crystal; symmetry; method; result
pyrochlore Ru₂Eu₂O₇; -; DFT-r2SCAN; "nearest neighbours (Ru–O) 1.99 Å; nearest neighbours (Eu–O) 2.23 Å"
Al₅Ru₄Mn; #123; DFT-r2SCAN; "nearest neighbours (Ru–Al) 2.50 Å; nearest neighbours (Mn–Al) 2.67 Å"
ScYSb₂; #123; r2SCAN+rVV10; "nearest neighbours (Sc–Sb) 3.02 Å; nearest neighbours (Y–Sb) 3.02 Å"
ordered Rb₀.₅K₀.₅PtO₂; #38; DFT-r2SCAN; "nearest neighbours (Pt–O) 1.95 Å; nearest neighbours (K–O) 2.74 Å; nearest neighbours (Rb–O) 2.78 Å"